1. tetragonal ordered Ni₂Ge₀.₅Si₀.₅ (P4mm), neutral nickel vacancy (5-fold site), 24-atom cell, chemical potentials of the pure elements: DFT-LDA (remark: doubtful: it includes the strain energy of another functional's geometry) defect formation energy 1.08 eV
2. monoclinic ordered Sn₀.₂₅Ge₀.₇₅O₂ (P2/m), neutral germanium vacancy (site 1 of 2), 48-atom cell, chemical potentials of the pure elements: r2SCAN meta-GGA defect formation energy 12.38 eV